crystal & space group & case & theory & remark & result \\
\hline
Zr$_5$Ge$_3$(10$\bar{1}$0) surface & P6$_3$/mcm & - & the study of adsorption in HSE06 (starting from r2SCAN's structures) & - & energy of oxygen adsorption with the Heyd–Scuseria–Ernzerhof (HSE06) functional -3.539 eV \\
CdAg$_2$SiTe$_4$ & I$\bar{4}$ & - & r2SCAN+rVV10 & - & bulk modulus B$_0$ 47 GPa \\
Cu2SnTeS2 & Imm2 & - & r2SCAN meta-GGA & - & volume 22.6 A^3/atom \\
akimotoite (MgSiO3) & R-3 & - & the RPA on two polymorphs (on r2SCAN's orbitals) & - & energy above the other polymorph in the random phase approximation 99 meV per atom \\
LaCN$_2$F & Cmcm & - & r2SCAN+rVV10 & no self-trapped carrier was found & E$_{ST}$ (hole) 0.00 eV \\
C40 NbSi2 & P6222 & (21-30) surface & r2SCAN meta-GGA & - & surface energy γ 2.25 J/m^2 \\
SrPt(PO4)2 & C2/m & - & r2SCAN+rVV10 & - & net spin moment 0.00 μB per atom \\
Pb4ZrTi3O12 & I4mm & (100) surface & r2SCAN meta-GGA & - & surface energy γ 0.82 J/m^2 \\